When a free-standing (101) slab of nonpolar orthorhombic (Pbcn) Hf0.5Zr0.5O2 with 7 cation layers (indexed on a 4.9 × 5.7 × 5.2 Å cell, Hf and Zr in alternate planes, bare) is calculated with r2SCAN+rVV10 (remark: not checked against measurements), the surface energy σ (mean of both faces) is 1.8 J m⁻², the relative energy ΔE referenced to monoclinic P21/c bulk is 792.3 meV per cation, the bulk energy of the parent phase with respect to monoclinic P21/c bulk is 131.9 meV per cation and the unsigned vacuum potential jump ΔV_vac between opposite faces is 0.00 eV.
When a slab model of the antipolar orthorhombic Pbca HfO2 (100) surface (free-standing, 6 cation layers) (indexed on a 10.0 × 5.2 × 5.0 Å cell, at -3% biaxial strain, bare) is calculated with PBEsol on r2SCAN+rVV10 geometries (remark: not checked against measurements; it may have no barrier to the lower form; only metastable), the surface energy σ (mean of both faces, relative to the equally strained crystal) is 2.0 J m⁻², the E_rel (ref. bulk m-phase, P21/c, at zero strain) is 649.4 meV per cation and the unsigned vacuum potential jump ΔV_vac between opposite faces is 0.00 eV.
When an m-ZrO2 (001) slab in vacuum (P21/c, 6 cation layers) (at +3% biaxial strain, bare) is calculated with r2SCAN+rVV10 (remark: not checked against measurements), the surface energy σ (mean of both faces, relative to the equally strained crystal) is 1.8 J m⁻², the E_rel (ref. bulk m-phase, P21/c, at zero strain) is 625.1 meV per cation, the energy of the bulk counterpart under the same strain above the strain-free bulk P21/c phase is 77.6 meV per cation and the unsigned vacuum potential jump ΔV_vac between opposite faces is 0.00 eV.